With r2SCANh, we obtain for Ca3Mo2O7 (space group Cmc2_1) an atomic volume of 12.5 Å3/atom.

Calculations on Sr6La2Bi3Sb3 (space group C2) with r²SCAN yield an atomic volume of 36.0 Å3/atom.

Calculations on K2SnSe3 (space group P-1) with HSE06+D3 yield an atomic volume of 31.0 Å3/atom.

With r²SCAN, we obtain for U2Al (space group C2/m) an atomic volume of 20.6 Å3/atom.